r2SCAN run on MnAu3 (space group P6_3/mmc) finished: average volume per atom = 17.0 A^3/atom